Simulation summary

Calculations on GeGa2Sb2Te7 (P-3m1) with LDA (remark: doubtful) yield an electronic DOS in a window of about ±0.4 eV centered on the Fermi energy of 0.308 states/eV per atom.
With r²SCAN, we obtain for Pb3Au2O5F2 (I4/mmm) an electronic DOS in a window of about ±0.4 eV centered on the Fermi energy of 0.133 states/eV per atom.
With GGA-PBEsol, we obtain for orthorhombic TaWMo2As4 (No. 25) an electronic DOS in a window of about ±0.4 eV centered on the Fermi energy of 0.522 states/eV per atom.
Calculations on NbZr2SiO8 (P-4m2) (on the lattice of NbZr2TiO8) with r²SCAN (remark: doubtful) yield an electronic DOS in a window of about ±0.4 eV centered on the Fermi energy of 0.215 states/eV per atom.
With r²SCAN, we obtain for WCoGe (P-62m) (spins ferromagnetic) an electronic DOS in a window of about ±0.4 eV centered on the Fermi energy of 0.658 states/eV per atom, a spin polarization near the Fermi level of -26.47 % and a largest on-site spin moment of 1.157 Bohr magnetons.
With WC, we obtain for bcc elemental antimony an electronic DOS in a window of about ±0.4 eV centered on the Fermi energy of 0.631 states/eV per atom.
With GGA-PBE, we obtain for monoclinic HfZrTi2Si2Ge2 (No. 6) (-3% (100) biaxial strain) an electronic DOS in a window of about ±0.4 eV centered on the Fermi energy of 0.407 states/eV per atom, a strain energy of 24.20 meV per atom and a ⟨σ∥⟩ (tension positive) of -7.691 GPa.
Calculations on trigonal GeTaCSn (No. 156) with revPBE yield an electronic DOS in a window of about ±0.4 eV centered on the Fermi energy of 0.468 states/eV per atom.
With GGA-PBEsol, we obtain for cubic Ti2Ni (No. 227) (uniaxially strained by +2.4% along [001]) an electronic DOS in a window of about ±0.4 eV centered on the Fermi energy of 1.467 states/eV per atom, a strain energy of 2.995 meV per atom and an axial stress under uniaxial loading (tensile positive) of 2.619 GPa.
With GGA-PBE, we obtain for tetragonal GeCO4 (No. 125) (in the SnCO4 lattice) (remark: doubtful) an electronic DOS in a window of about ±0.4 eV centered on the Fermi energy of 0.545 states/eV per atom.
Calculations on Ta5V2C6Si (R3m) (+3% biaxial strain in the (0001) plane, other dimensions held) with GGA-PBEsol yield an electronic DOS in a window of about ±0.4 eV centered on the Fermi energy of 0.476 states/eV per atom, a strain energy of 38.99 meV per atom and a ⟨σ∥⟩ (tension positive) of 17.53 GPa.
With rev-vdW-DF2, we obtain for hexagonal WSe3 (tungsten triselenide) (No. 191) an electronic DOS in a window of about ±0.4 eV centered on the Fermi energy of 0.731 states/eV per atom.
With GGA-PBEsol, we obtain for monoclinic ZrGe2SiSe8 (No. 12) an electronic DOS in a window of about ±0.4 eV centered on the Fermi energy of 0.344 states/eV per atom.
Calculations on hexagonal NbW3Se8 (No. 187) with rev-vdW-DF2 yield an electronic DOS in a window of about ±0.4 eV centered on the Fermi energy of 0.219 states/eV per atom.
Calculations on monoclinic SnSi5C2Ge4 (No. 8) (uniaxially strained by +1.6% along [100]) with GGA-PBEsol yield an electronic DOS in a window of about ±0.4 eV centered on the Fermi energy of 0.077 states/eV per atom.
With TPSS, we obtain for orthorhombic ZrTiSi4 (No. 59) (+3% (010) biaxial strain, out-of-plane dimension fixed) an electronic DOS in a window of about ±0.4 eV centered on the Fermi energy of 0.300 states/eV per atom.